Calculated properties

vitreous Zn<sub>2</sub>SiO<sub>4</sub>, reaction Zn-O + HCl → Zn-Cl + H-O of one molecule with one Zn-O bond, at one 2.04 Å bond picked for a low transition state, with the attacked Zn bonded to 5 O, and the leaving O to 1 Si and 2 Zn at angles of 104° and 125° to the bond by rev-vdW-DF2 on r2SCAN+rVV10 geometries (remark: the same calculation in r2SCAN+rVV10 missed its lab check on reaction energies; a learned potential made the glass; other bonds change too; the search is unsure in glasses with a metal; the molecule falls apart with no barrier; includes a settling of the glass itself) -> reaction energy (from the free gas and the empty glass, negative if favourable) -1.34 eV